formula, space group, method, result
SrAgGe, P-6m2, DFT (r2SCAN), resistivity times mean free path along worst axis 27.6 ×10⁻¹⁶ Ω m²
C14H14AgClN4O4, P-1, r2SCAN+rVV10, mean Bader basin volume (Ag) 22.8 Å³; mean Bader basin volume (C) 9.8 Å³; mean Bader basin volume (O) 16.7 Å³; mean Bader basin volume (N) 11.7 Å³; mean Bader basin volume (H) 6.1 Å³; mean Bader basin volume (Cl) 5.5 Å³